anatase TiO2 in I41/amd, Al on Ti's site
functional: r2SCAN
remark: this charge state isn't settled
Q_Bader(Al), q = +3: 2.60 e
Q_Bader(Al), q = +2: 2.60 e
Q_Bader(Al), q = -1: 2.61 e

(01-12) face of α-AlF3 after addition of one AlF3 formula unit, added Al atom (originally bonded to 5 F) carrying 3 CH3 (the surface has 3 F fewer), simulation cell with a 1.92 nm² cross-section parallel to the surface
functional: r2SCAN+rVV10
remark: a state may be metastable
Bader charge of the Al atom: 2.41 e
summed ligand Bader charge: -2.25 e
Al atom outward displacement: 1.09 Å
length of the shortest bond between Al and a surface atom: 1.77 Å
number of surface bonds retained by the Al atom: 1

Al on Ru's site in a stack of amorphous HfO2 between Ru(0001) electrodes, in the electrode's outer plane at interface 1, at a site bonded to 1 Hf + 9 Ru, 10.5×10¹³ per cm²
functional: HSE06
remark: one site in one model; run without spin
Bader charge of the Al atom: 1.43 e

Si2ON2 in Cmc21, interstitial Al
functional: r2SCAN
Q_Bader(Al), q = +3: 2.54 e
Q_Bader(Al), q = +2: 1.80 e
Q_Bader(Al), q = +1: 0.96 e
Q_Bader(Al), q = -2: 2.54 e
Q_Bader(Al), q = -3: 2.54 e